crystal	space group	system	theory	remark	mean electron effective mass [m_e]
InGaS2	P63mc	-	optB88-vdW	-	0.15
SnPtS2Se2	P2/m, #10	2D slab, 1 layer	PBE+D3(BJ)	-	0.45
monoclinic indium monoselenide	C2/m, #12	2D slab, 3 layers	PBE+D3(BJ)	-	0.30
ZrGeSi4N8	Pm, #6	-	DFT-LDA	-	0.77
SnGe3Si2N8	Pm, #6	-	DFT (PBE)	-	0.29
Pb4HfZr3S12	Pm, #6	-	DFT-LDA	-	0.69
2H-SnS2	P-3m1	-	LDA (VWN)	-	0.36
Na2LiCu3Cl6	P31m, #157	-	DFT (PBE)	-	0.34
PAsO4	Pnma	sheet, 1 layer	r²SCAN+D3(BJ)	doubtful	1.65
4H-cadmium iodide	-	-	PBE+D3(BJ)	-	0.44
Y2SSe2	P-6m2, #187	-	DFT (PBE)	-	0.85
Al4Te2SeS	-	2D slab	GLLB-SC	-	0.52